HSE06 predicts that nitrogen replacing carbon (next to 4 Si) in SnSi5C6 in C222, no. 21 (1 in 12) has a calculated max. energy gap near EF of 2.080 eV and a calculated energy gap between occupied and unoccupied states of 0.000 eV. vdW-DF3-opt1 predicts that the (10-10) surface of La3In2Ge in P-3m1 (9.3 Å film) (remark: doubtful: it includes the strain energy of another functional's geometry) has a surface energy per unit area of 1.02 J/m². r²SCAN predicts that bromine replacing lead (site 2 of 2) in Pb3O4 in Pbam, no. 55 (1 in 12) has a substitution energy E_sub of 3.69 eV. HSEsol gives the (110) surface of Ni3Te2Se4 in C2/m (10.8 Å film) a calculated bandgap of 0.00 eV. GGA-PBEsol predicts that CrIn2Se4 in Imma, no. 74 has a mean density of states in a window of roughly ±0.4 eV centred on EF of 0.311 states/eV per atom, a spin polarization ratio near the Fermi energy of -2.20 % and a maximum site-projected spin moment of 3.014 μ_B. MS1 predicts that a neutral Ti-on-Ga antisite in Ti3GaC in Cmmm (30-atom cell, from the pure elements) (remark: doubtful: it includes the strain energy of another functional's geometry) has an E_f of 1.22 eV. r²SCAN gives FePt2Ni (100) in I-4m2, no. 119 (5.6 Å film) a calculated bandgap of 0.00 eV. r²SCAN gives TlCdSb in Pnma, no. 62 (remark: doubtful: it relaxed to a cell whose proportions differ from the given one's by over 8%) a mean density of states in a window of roughly ±0.4 eV centred on EF of 0.096 states/eV per atom. HISS predicts that a two-dimensional (2D) nanosheet of MnCoO4 in C2/m, no. 12 (1 layer) (remark: doubtful: this k-mesh is coarse for a metal) has an ionization potential of 10.31 eV. HSE06 gives a neutral zinc antisite on the cadmium site (next to 4 S) in ordered Cd0.25Zn0.75S0.75Se0.25 in P3m1, no. 156 (48-atom cell, from the pure elements) (remark: doubtful: it includes the strain energy of another functional's geometry) an E_f of -0.58 eV. GGA-PBEsol predicts that Ti8InPbSn2 in Imm2 has a mean density of states in a window of roughly ±0.4 eV centred on EF of 1.012 states/eV per atom and an energy relative to the composition-weighted average of Ti4PbSn and Ti4InSn in their P-6m2 forms of -3.277 meV/atom. GGA-PBEsol gives the (010) surface of TaW3 in Immm (9.0 Å film) a work function of 4.76 eV. rev-vdW-DF2 gives NbPtPd4 in Cmmm, no. 65 a calculated bandgap of 0.00 eV. vdW-DF2 predicts that W3PN2 in P-62c, no. 190 has a mean density of states in a window of roughly ±0.4 eV centred on EF of 0.506 states/eV per atom. rVV10 predicts that a neutral Se vacancy (site 4 of 4) in Ta2NbMoSe8 in Imm2 (24-atom cell, from the pure elements) has an E_f of 2.68 eV. r²SCAN gives Fe6Co2N (101) in I4/mmm, no. 139 (8.2 Å film) a surface energy per unit area of 2.42 J/m². r²SCAN predicts that a neutral missing gadolinium atom (8-fold site) in Gd3BiO7 in Cmcm, no. 63 (44-atom cell, from the pure elements) (remark: doubtful: it includes the strain energy of another functional's geometry) has an E_f of 13.81 eV. GGA-PBEsol predicts that CaMo6Te6 in P-6, no. 174 has a calculated energy gap between occupied and unoccupied states of 0.000 eV. r²SCAN gives Y2FeIrGa4 (110) in Amm2, no. 38 (8.9 Å film) (remark: not the ground state) a surface energy per unit area of 1.67 J/m². BEEF-vdW predicts that CdSn5Te5S in Cm, no. 8 (remark: doubtful: it includes the strain energy of another functional's geometry) has an energy relative to the composition-weighted average of CdSn5Te6 and CdSn5S6 in their C2/m forms of 3.837 meV/atom. LDA predicts that the (001) surface of Rb2CuCl2Br2 in Cmce (3.6 Å film) (remark: doubtful: it includes the strain energy of another functional's geometry) has a surface energy per unit area of 0.21 J/m². r²SCAN gives ordered LaPd2In0.5Al0.5 in P-3m1, no. 164 a mean density of states in a window of roughly ±0.2 eV centred on EF of 0.502 states/eV per atom. r²SCAN gives InSeO3F (100) in P-1, no. 2 (8.2 Å film) (remark: doubtful: it includes the strain energy of another functional's geometry) a surface energy per unit area of 0.44 J/m². GGA-PBEsol predicts that MnAg4Au4Cu2 in Cm, no. 8 has an E_f of 0.01 eV atom⁻¹.